DFT-r2SCAN gives W3Nb in Cmcm, no. 63 (in the Ta3Nb lattice) a mean NN distance of 2.847 Å and a ⟨dNN⟩ (W site, 8-fold coordination) of 2.862 Å.
DFT-r2SCAN predicts that Pd3Ag2Bi in Cmmm, no. 65 (in the Pd3Ag2Sn lattice) has a mean NN distance of 2.753 Å and a ⟨dNN⟩ (Bi site, 12-fold coordination) of 2.887 Å.
DFT-HSE06 predicts that Sr10N4SeS3 in P1 (-3% biaxial strain in the (010) plane, other dimensions held) has a mean NN distance of 2.601 Å, a shortest bond length from S to its first coordination sphere of 2.909 Å and a longest S–neighbour distance in the first coordination sphere of 3.125 Å.
DFT-PBEsol predicts that GeCrF6 in R-3m (on the lattice of GeWF6) has a mean NN distance of 1.891 Å and a ⟨dNN⟩ (Cr site, 6-fold coordination) of 2.127 Å.
DFT-r2SCAN gives Ir2Ni in P-3m1 (+1.5% biaxial strain in the (11-20) plane, other dimensions held) a mean NN distance of 2.602 Å, a shortest bond length from Ir to its first coordination sphere of 2.602 Å and a longest Ir–neighbour distance in the first coordination sphere of 2.749 Å.
DFT-r2SCAN gives Rb3ReH6 in Fm-3m, no. 225 (in the Cs3ReH6 lattice) a mean NN distance of 2.205 Å and an average distance from the Rb site to its first coordination shell of 3.231 Å.
rev-vdW-DF2 predicts that V2Ti2S5Se3 in Pm (on the lattice of V2Sn2S5Se3) has a mean NN distance of 2.410 Å and a ⟨dNN⟩ (Ti site, 6-fold coordination) of 2.525 Å.
DFT-r2SCAN gives InBi in P4/nmm (+2.4% biaxial strain in the (110) plane, other dimensions held) a mean NN distance of 3.103 Å, a shortest bond length from Bi to its first coordination sphere of 3.103 Å and a longest Bi–neighbour distance in the first coordination sphere of 3.103 Å.
DFT-r2SCAN predicts that Mg5Y3 in I4/mmm, no. 139 (in the Mg5Sc3 lattice) has a mean NN distance of 3.054 Å and an average distance from the Y site to its first coordination shell of 3.276 Å.
DFT-HSE06 predicts that Cd5HgS3TeSe2 in Cm, no. 8 (under biaxial strain of -2.4% in the (001) plane, other dimensions fixed) has a mean NN distance of 2.559 Å, a shortest bond length from Hg to its first coordination sphere of 2.541 Å and a longest Hg–neighbour distance in the first coordination sphere of 2.619 Å.
DFT-r2SCAN gives TiRh3 in Pm-3m (+5.4% shear strain between [110] and [001]) a mean NN distance of 2.653 Å, a shortest bond length from Rh to its first coordination sphere of 2.653 Å and a longest Rh–neighbour distance in the first coordination sphere of 2.757 Å.
DFT-r2SCAN gives UV2 in Fd-3m, no. 227 (ε = +4.5% along [001], all other strain components zero) a mean NN distance of 2.721 Å, a shortest bond length from U to its first coordination sphere of 3.025 Å and a longest U–neighbour distance in the first coordination sphere of 3.194 Å.
DFT-r2SCAN gives VSn2O6 in P42/mnm, no. 136 (in the MoSn2O6 lattice) a mean NN distance of 1.999 Å and a ⟨dNN⟩ (V site, 6-fold coordination) of 1.977 Å.
DFT-r2SCAN gives blue gold (AuIn2) (shear strain of +1.8% between the [001] and [110] directions) a mean NN distance of 2.837 Å, a shortest bond length from In to its first coordination sphere of 2.837 Å and a longest In–neighbour distance in the first coordination sphere of 2.857 Å.
DFT-HSE06 gives MgSn5Se6 in C2/m, no. 12 (shear strain of +5.4% between the [100] and [010] directions) a mean NN distance of 2.808 Å, a shortest bond length from Se to its first coordination sphere of 2.712 Å and a longest Se–neighbour distance in the first coordination sphere of 3.344 Å.
DFT-r2SCAN predicts that Nb5Te4 in I4/m (+2.25% shear strain between [001] and [100]) has a mean NN distance of 2.806 Å, a shortest bond length from Te to its first coordination sphere of 2.789 Å and a longest Te–neighbour distance in the first coordination sphere of 3.019 Å.